elemental ruthenium (P6$_{3}$/mmc), periodically ordered alloy containing 1 Mg_Ru per 16 Ru lattice sites, neutral Ru$_{15}$Mg supercell, space group P$\bar{6}$m2, uniaxial tension along [0001], all other stress components relaxed
functional: r2SCAN meta-GGA
remark: not checked against measurements; run without spin, though a magnetic state lies lower at the highest stress; earlier instabilities weren't tested; the pure host has one before its peak
ideal tensile strength σ$_{ideal}$ at the first Cauchy stress maximum: 30.9 GPa
engineering tensile strain at peak stress: 15 %
solute-induced relative change in the host's ideal strength in tension: -32.0 %

molybdenum (Im$\bar{3}$m), periodically ordered alloy containing 1 Pt_Mo per 16 Mo lattice sites, uncharged Mo$_{15}$Pt ordered cell, symmetry Pm-3m, pulled along [100] under uniaxial stress
functional: r2SCAN meta-GGA
remark: not checked against measurements; earlier instabilities weren't tested
ideal tensile strength σ$_{ideal}$ at the first Cauchy stress maximum: 22.7 GPa
engineering tensile strain at peak stress: 11.2 %
solute-induced relative change in the host's ideal strength in tension: -28.2 %